{"compound": "Br2 Cd2 Sb1", "space_group": "P2_1, No. 4", "method": "r2SCAN+D4", "volume per atom [A^3/atom]": 31.6}
{"compound": "Zr2W3Re", "space_group": "R-3m", "system": "(20-25) surface", "method": "r²SCAN", "work function Φ [eV]": 3.84}
{"compound": "radium gallium nitride (Ra3GaN3)", "space_group": "Cmcm, No. 63", "method": "r²SCAN", "formation enthalpy [eV per atom]": -0.45}
{"compound": "ruthenium aluminum silicide (Ru4AlSi3)", "space_group": "Im-3m, No. 229", "method": "GGA-PBEsol", "net magnetic moment μ [μB per atom]": 0.00}